Calculated properties

## AlB5N6 (R32), +1.6% axial strain in the [11-20] direction
PBE+D3(BJ) results
V/N: 9.6 Å³/atom

## ordered Hf0.5Ti0.5N (Pmmn), 4.5 GPa
WC results
density of states at the Fermi energy: 0.294 states/eV per atom

## Nb3Mn3YGe6 (P6mm), biaxially strained by +1.6% in the (0001) plane, cell otherwise fixed
MACE-MPA-0 (machine-learned potential) results
E_strain: 7.820 meV per atom
average in-plane stress (tensile positive): 4.393 GPa

## InAlAsSb (Pmm2)
PBE+D3 results
remark: doubtful: the gap is so narrow that the bands may be crossed or inverted
calculated E_gap: 0.12 eV

## B1 NbC
DFT-r2SCAN results
density of states within about 0.2 eV of the Fermi energy: 0.354 states/eV per atom
mean Fermi speed: 8.442 10⁵ m/s

## ZrTa2C3 (I4/mmm)
DFT (LDA) results
density of states within about 0.2 eV of the Fermi energy: 0.299 states/eV per atom

## Ru2CoCu (Pmmm)
DFT-PBE results
remark: doubtful
calculated E_gap: 0.00 eV

## Al2GaSb3 (I-4m2)
DFT-r2SCAN results
hole effective mass (harmonic mean over directions): 0.153 mₑ
polycrystalline shear modulus in the Voigt-Reuss-Hill approximation: 33.16 GPa
modulus of elasticity (Hill average): 82.89 GPa
single-crystal elastic constant C11: 105.6 GPa
single-crystal elastic constant C12: 21.72 GPa

## SmSbTe (P4/nmm), biaxially strained by +3% in the (110) plane, cell otherwise fixed
DFT-PBE results
density of states within about 0.2 eV of the Fermi energy: 2.522 states/eV per atom
spin polarization ratio near the Fermi energy: 79.07 %
largest local spin magnetic moment μ_spin: 5.353 μ_B
E_strain: 15.62 meV per atom
average in-plane stress (tensile positive): 2.633 GPa

## Mn2BaF8 (I422)
PBE+U results
formation energy per atom: -3.15 eV/atom

## NbWO4 (P-6m2), (0001) biaxial strain, ε = -3%
PBE+D3(BJ) results
V/N: 11.3 Å³/atom

## fluorite-type CoSi2, -0.5% axial strain in the [111] direction
GFN1-xTB (tight binding) results
remark: without LO-TO splitting
top zone-centre optical mode: 339 cm⁻¹